Calculated properties

1. HfVPb₃S₁₀ (space group P3m1): PBEsol+DMFT largest lasting moment of a d shell in the paramagnet 1.512 μB, largest instantaneous moment of a d shell 2.195 μB, mass enhancement of the quasiparticles 2.598
2. C2H6N10O2 (space group P-1): TASK (remark: doubtful) mean electron mass 5.22 electron masses
3. Re₃Ir (space group Pm-3m), -1% (001) biaxial strain: PET-OMat-S (machine-learned potential) energy relative to the unstrained cell 4.356 meV/atom, mean in-plane stress, positive in tension -4.765 GPa
4. LaSb₂O₄Cl (space group P4/mmm): MACE-MPA-0 (machine-learned potential) volume 17.0 Å³ per atom
5. BaMnSb (space group P4/nmm): PBEsol (remark: not the ground state) volume 28.2 Å³ per atom
6. Y₂S₂Se (space group Immm): MACE-MPA-0+D3(BJ) (machine-learned potential) volume 26.6 Å³ per atom
7. PbH₃BrClF (space group Pnma): HSE06+D3(BJ) calculated smallest direct gap 4.114 eV, hole mass (harmonic mean over directions) 2.663 m_e
8. ordered Ge₀.₅Si₀.₅O₂ (space group Fdd2), uniaxial strain ∥ [001]: +3%, transverse dimensions constant: r²SCAN hole mass (harmonic mean over directions) 2.778 m_e, uniaxial stress, positive in tension 4.440 GPa
9. SrMoO₄ (space group I4₁/amd): PET-MAD-S 1.6 (machine-learned potential) bulk modulus 66 GPa [measured: SrMoO4 (I41/a): bulk modulus 73 GPa]
10. Mg₃Y₃AuSi₂ (space group P-62m): PBEsol volume 21.1 Å³ per atom
11. WMoN2 (space group P-6m2), on the lattice of NbMoN2: PET-OMat-S (machine-learned potential) shear modulus (Hill average) 109.0 GPa, Young's modulus (Hill average) 291.3 GPa, elastic constant C44 69.83 GPa, Poisson's ratio (Hill average) 0.336, longitudinal speed of sound in a polycrystal 6.062 km/s, transverse speed of sound in a polycrystal 3.011 km/s
12. Mg3CdHf4Au6 (space group Pm): MS1 calculated band gap 0.00 eV
13. BeHg3S4 (space group R3m): r²SCAN volume 23.0 Å³ per atom
14. Ba3Cu4Sb4 (space group C2/m), at 4 GPa: BEEF-vdW density of states within about 0.4 eV of the Fermi level 0.240 states/eV per atom
15. LiCa₂RuO₆ (space group I4/m), +0.8% uniaxial deformation along [110]: HSE06 net moment 0.10 μB per atom
16. TaSb (space group P2₁3): HSE06 calculated band gap 0.00 eV
17. RbKNaSb (space group P6₃mc): rSCAN volume 39.8 Å³ per atom
18. CoCu₂ (space group I4/mmm): r²SCAN (remark: doubtful: it includes the strain energy of another functional's geometry) energy of formation 0.12 eV per atom
19. ZrFe₂In (space group P4/mmm): PBEsol (remark: without LO-TO splitting) top optical phonon 255 cm⁻¹
20. Sr₂LuBiO₆ (space group C2/m), +1.6% (010) biaxial strain: LMBJ calculated smallest direct gap 3.469 eV
21. Ta₂TiWCo₈ (space group P-4m2), 2 GPa: PBEsol net moment 0.17 μB per atom
22. rhombohedral LaNiO₃, +1.5% (0001) biaxial strain: r²SCAN density of states within about 0.2 eV of the Fermi level 0.317 states/eV per atom, energy relative to the unstrained cell 4.972 meV/atom, mean in-plane stress, positive in tension 4.670 GPa
23. Na₂FeC₅N₆H₄O₃ (space group Pnnm), -2% (001) biaxial strain: LDA mean electron mass 8.80 electron masses
24. IrCo₂Ni₂Al₅ (space group R3m): r²SCAN net moment 0.25 μB per atom